Simulation summary

Calculations on bromine at an interstitial site (Br_i) in Ta2N (P-31m, No. 162) (most stable site, Br next to 6 Ta and 3 N, host Ta/N displaced off the lattice sites) with r2SCAN meta-GGA yield a shortest bromine-tantalum distance of 2.34 angstrom, a shortest bromine-nitrogen distance of 2.81 angstrom, an off-center displacement of Br from the vacancy at the nearest ideal N site of 0.83 angstrom and an off-centre distance of Br from the nearest Ta vacancy site of 1.5 angstrom.